Calculated properties

With r2SCAN+U, we obtain for monoclinic La$_{2}$O$_{7}$Ti$_{2}$ an α$_{V}$/3 (r2SCAN+U, full QHA, 300 K) of 8.8 10⁻⁶/K and a degree of cancellation of the positive thermal expansivity contribution by negative-γ phonon modes at room temperature (Hubbard-corrected r2SCAN) of 0.00 %. With r2SCAN+U, we obtain for hexagonal AsLaO$_{6}$Ti in P6$_{3}$22 an α$_{V}$/3 (r2SCAN+U, full QHA, 300 K) of 4.5 10⁻⁶/K, a degree of cancellation of the positive thermal expansivity contribution by negative-γ phonon modes at room temperature (Hubbard-corrected r2SCAN) of 6 % and a phonon thermal conductivity over coefficient of linear thermal expansion (κ$_{ph}$/α) at room temperature from r2SCAN+U of 1.76 MW/m. With r2SCAN+U, we obtain for rhombohedral CrFeO$_{3}$ in R3c an α$_{V}$/3 (r2SCAN+U, full QHA, 300 K) of 5.7 10⁻⁶/K and a degree of cancellation of the positive thermal expansivity contribution by negative-γ phonon modes at room temperature (Hubbard-corrected r2SCAN) of 0.00 %.